Computed values

Sr3Mg2CdZn3Sb6 [P31m], (11-21) surface; DFT-r2SCAN; surface energy: 0.36 J/m2
γ-MoC [P-6m2], (20-21) surface; DFT-r2SCAN; surface energy: 3.42 J/m2
hexagonal Re₆OsIr(101̄1) surface [P6̄m2, #187]; DFT-r2SCAN; surface energy: 3.67 J/m2
rhombohedral Y₂IrAlH₁₂(112̄3) surface [R3m, #160]; DFT-r2SCAN; surface energy: 0.70 J/m2
monoclinic MgSb₂Se₂S₂(101̄) surface [C2/m, #12]; DFT-r2SCAN; surface energy: 0.15 J/m2
trigonal InNbBr₆(21̄1̄3) surface [P312, #149]; r2SCAN+rVV10; surface energy: 0.16 J/m2
BaLu2MnO5 [Pnma], (112) surface; r2SCAN+U; surface energy: 1.14 J/m2
trigonal MnV₃Cl₈(011̄8) surface [P3̄m1, #164]; r2SCAN+U+rVV10; surface energy: 0.42 J/m2
NiO2 [Fd-3m], (111) surface, no spin; DFT-r2SCAN (remark: may be polar); surface energy: 2.15 J/m2
orthorhombic Cs₃AlBi₂(001) surface [Pbca, #61]; r2SCAN+rVV10; surface energy: 0.18 J/m2
orthorhombic Cs₂DyAg₃Te₄(410) surface [Pnma, #62]; r2SCAN+rVV10; surface energy: 0.40 J/m2
GeOsSe [Pmn21], (100) surface; r2SCAN+rVV10; surface energy: 1.66 J/m2